Calculated properties

trigonal ordered ZnS0.5Se0.5 (#156) by Stillinger-Weber (force field) => volume per atom 21.4 Å^3/atom
rhombohedral CdBi2PbO6 (#146) by PBEsol => static εr 33.1
orthorhombic Hf2Sn (#65), +2% biaxial strain in the (100) plane by PET-OMat-S (machine-learned potential) => volume per atom 22.1 Å^3/atom
trigonal Ga3Al3TeSe2S3 (#157), +2% biaxial strain in the (0001) plane by rVV10 => E_strain 6.230 meV per atom, mean in-plane stress σ∥ (positive = tensile) 1.936 GPa
cubic SiN2 (#205), -1.2% biaxial strain in the (001) plane by MACE-MPA-0 (machine-learned potential) => volume per atom 7.3 Å^3/atom
tetragonal Fr2KBiH2F4 (#139) by r2SCAN => volume per atom 22.5 Å^3/atom
MgScAuCu (F-43m) by BEEF-vdW => ΔEf -0.47 eV atom⁻¹
trigonal Cs6Te2SeS (#143), on the lattice of Fr6Te2SeS by r2SCAN => calculated band gap 1.84 eV
AuF3 (P6322) by PBEsol (remark: without LO-TO splitting) => highest phonon wavenumber at q = 0 (without LO–TO splitting) 491 cm-1
monoclinic TiRh (#10) by r2SCAN => average Ti-site bond length (12 nearest neighbors) 2.786 angstrom
tetragonal NiPdZn2As2 (#115), +1.5% uniaxial strain along [100] by PBEsol => lowest optical phonon frequency at Γ (imaginary shown as negative) 66.12 cm-1
NbZrGe2As2 (P4mm), on the lattice of HfZrGe2As2 by MACE-MPA-0 (machine-learned potential) (remark: without LO-TO splitting) => highest phonon wavenumber at q = 0 (without LO–TO splitting) 227 cm-1
Rh2Co3 (I4/mmm) by PBEsol => net spin moment 1.03 μB per atom
orthorhombic Ga3PAsSb (#21) by PBEsol => isotropic shear modulus μ (Hill approximation) 40.44 GPa, aggregate Young's modulus Y (VRH) 100.8 GPa, ν (Hill average) 0.246, Vickers hardness HV from an empirical formula 6.107 GPa, aggregate compressional wave velocity VP 4.841 km/s
tetragonal Pt5AlSi (#123) by LDA => N(E) within ~0.2 eV of EF 0.453 states/eV per atom
orthorhombic Sc4CSe3 (#65) by r2SCAN => electrical resistivity at 300 K 41.5 μΩ·cm
trigonal Nb3VSi2C2 (#156) by PBEsol => electrical resistivity at 300 K 22.4 μΩ·cm
trigonal WHfZrO6 (#149) by PET-OMat-S (machine-learned potential) (remark: without LO-TO splitting) => highest phonon wavenumber at q = 0 (without LO–TO splitting) 708 cm-1
cubic Mg6Bi2N (#225) by HSE06 => N(E) within ~0.2 eV of EF 0.301 states/eV per atom
orthorhombic In3AlAs2Sb2 (#25), +1% uniaxial strain along [010] by r2SCAN => distance from Sb to its farthest first-shell neighbor 2.799 angstrom, avg. transverse strain εT -0.273 %
GePb2Te3 (P-3m1) by CAM-B3LYP (remark: without LO-TO splitting) => highest phonon wavenumber at q = 0 (without LO–TO splitting) 142 cm-1
monoclinic Au2In2S3Se (#5) by PBEsol (remark: doubtful) => directionally averaged hole effective mass (harmonic mean) 0.933 mₑ
cubic Li2AuBr (#225) by vdW-DF-cx => volume per atom 18.8 Å^3/atom
cubic AgCoP (#216), on the lattice of RhCoP by MACE-MPA-0 (machine-learned potential) => lowest optical phonon frequency at Γ (imaginary shown as negative) 234.3 cm-1
MgSnP2 (I-42d) by r2SCAN => mass density 3.401 g/cm3, average nearest-neighbor distance 2.527 angstrom, unit cell dimension a 5.900 angstrom, lattice constant c 11.50 angstrom, average Mg-site bond length (4 nearest neighbors) 2.546 angstrom
orthorhombic K3HF2 (#71) by PBEsol => directionally averaged hole effective mass (harmonic mean) 2.315 mₑ, isotropic shear modulus μ (Hill approximation) 15.66 GPa, aggregate Young's modulus Y (VRH) 39.11 GPa, ν (Hill average) 0.248, aggregate compressional wave velocity VP 4.596 km/s
tetragonal Sc2AsO2 (#139) by SevenNet-l3i5 (machine-learned potential) => volume per atom 14.8 Å^3/atom
BaPdInAl (R3m) by LDA => calculated band gap 0.00 eV
tetragonal CuGeAs2 (#122) by HSE06 => volume per atom 21.5 Å^3/atom
tetragonal IrNiCuAl3 (#99) by LDA => N(E) within ~0.2 eV of EF 0.225 states/eV per atom
tetragonal Li2GaAlO4 (#82) by MACE-MPA-0 (machine-learned potential) => lowest optical phonon frequency at Γ (imaginary shown as negative) 243.7 cm-1
orthorhombic Ga4AlP4As (#44), +0.8% biaxial strain in the (010) plane by r2SCAN => static εr 11.5